[DFT-PBEsol] Ti4CN3 (space group Cmmm), +0.5% biaxial strain in the (100) plane: density of states within about 0.2 eV of the Fermi level = 0.360 states/eV per atom, energy relative to the unstrained cell = 0.862 meV/atom, mean in-plane stress, positive in tension = 3.096 GPa
[DFT-PBE] Ni4PtFe (space group No. 156), -1% (0001) biaxial strain: density of states within about 0.2 eV of the Fermi level = 1.338 states/eV per atom, spin polarisation near the Fermi level = -72.30 %, largest spin moment on one atom = 2.535 μB
[rVV10] ScNbGe2F6 (space group Amm2), on the lattice of ScNbSn2F6 (remark: doubtful): density of states within about 0.2 eV of the Fermi level = 0.380 states/eV per atom
[DFT-PBE] BaCaSi4 (space group P2/m), on the lattice of BaSrSi4: density of states within about 0.2 eV of the Fermi level = 0.220 states/eV per atom
[DFT-PBE] L12 Ir3Ta: density of states within about 0.2 eV of the Fermi level = 0.372 states/eV per atom, mean Fermi velocity = 5.932 10⁵ m/s, shear modulus (Hill average) = 208.8 GPa, Young's modulus (Hill average) = 515.9 GPa, elastic constant C11 = 532.6 GPa, elastic constant C12 = 221.1 GPa
[r2SCAN+rVV10] Mn2CaPAs (space group No. 156), P = 4 GPa: density of states within about 0.2 eV of the Fermi level = 0.085 states/eV per atom, largest spin moment on one atom = 3.970 μB
[DFT (LDA)] TiNbWN3 (space group Imm2): density of states within about 0.2 eV of the Fermi level = 0.499 states/eV per atom
[DFT-PBEsol] Al3Cu3Ir2 (space group No. 187): density of states within about 0.2 eV of the Fermi level = 0.400 states/eV per atom
[LAK] SnPbZn2 (space group No. 6), (001) in-plane biaxial strain of +2%, no out-of-plane cell relaxation: density of states within about 0.2 eV of the Fermi level = 0.377 states/eV per atom, mean Fermi velocity = 11.44 10⁵ m/s
[DFT-PBEsol] L12 Fe3Ga (space group Pm-3m), +3% uniaxial strain along [001] (remark: doubtful): density of states within about 0.2 eV of the Fermi level = 0.451 states/eV per atom, spin polarisation near the Fermi level = -32.82 %
[DFT-PBE] TaMoCo6 (space group P-6m2): density of states within about 0.2 eV of the Fermi level = 0.959 states/eV per atom
[rVV10] NbBiLi2O6 (space group No. 83): density of states within about 0.2 eV of the Fermi level = 0.021 states/eV per atom